DFT results

* CsCl-type NdZn (110)/cubic AlAs (110) junction: r²SCAN+rVV10 (remark: this method failed a lab check: work of separation) work of separation 1.76 J/m²
* Fm-3m BaF2(111) on Fm-3m MgSe(100): r²SCAN+rVV10 work of separation 0.785 J/m², shortest distance across 1.94 Å, interface dipole -1.47 eV
* L-Mg₂NF (101)/orthorhombic BaCO₃ (001) junction: r²SCAN+rVV10 work of separation 0.868 J/m², shortest distance across 2.01 Å, interface dipole 1.38 eV
* orthorhombic Zr₃AlN (010)/orthorhombic Nb₂B₃ (010) junction: r²SCAN+rVV10 work of separation 4.50 J/m², shortest distance across 2.75 Å, contact potential -0.274 eV
* Cmcm ScSi(010) on Pm-3m MgAu(110): r²SCAN+rVV10 work of separation 1.68 J/m², shortest distance across 2.51 Å, contact potential -1.43 eV
* rhombohedral TlBiTe₂ (0001)/hexagonal MoSe₂ (0001) junction: r²SCAN+rVV10 work of separation 0.256 J/m², shortest distance across 3.29 Å, interface dipole -0.387 eV
* cubic RuAl (111)/trigonal SnS₂ (0001) junction: r²SCAN+rVV10 (remark: this method failed a lab check: work of separation) work of separation 2.27 J/m²
* P-6m2 NbN(10-10) on P63mc InN(11-20): r²SCAN+rVV10 (remark: this method failed a lab check: work of separation) work of separation 1.31 J/m²
* rhombohedral KLaTe₂ (0001)/monoclinic Te₂O₅ (100) junction, fit 2: r²SCAN+rVV10 work of separation 0.538 J/m², shortest distance across 2.73 Å, interface dipole -3.99 eV
* orthorhombic Rb₂PtS₂ (001)/trigonal La₂O₃ (011̄1) junction, fit 3: r²SCAN+rVV10 work of separation 0.354 J/m², shortest distance across 2.62 Å, interface dipole -1.02 eV
* R-3 MgTiO3(0001) on F-43m InP(111)B, fit 2: r²SCAN+rVV10 work of separation 1.34 J/m², shortest distance across 2.10 Å, interface dipole -2.48 eV
* tetragonal RbAlF₄ (100)/4H SiC (101̄0) junction, fit 2: r²SCAN+rVV10 work of separation 1.16 J/m², shortest distance across 1.67 Å, interface dipole -2.48 eV
* fcc Pd (110)/monoclinic In₂Ge₂O₇ (110) junction: r²SCAN+rVV10 (remark: this method failed a lab check: work of separation) work of separation 1.59 J/m²
* monoclinic As₂Se₃ (010)/cubic BaSnO₃ (110) junction, fit 2: r²SCAN+rVV10 work of separation 0.673 J/m², shortest distance across 1.84 Å, interface dipole 0.120 eV
* L10 MnPt (101)/rhombohedral La₄Ti₃O₁₂ (011̄2) junction, fit 2: r²SCAN+rVV10 (remark: this method failed a lab check: work of separation) work of separation 1.28 J/m²
* fcc Pt (111)/monoclinic TaSe₃ (101̄) junction: r²SCAN+rVV10 work of separation 0.917 J/m², shortest distance across 2.37 Å, contact potential 0.531 eV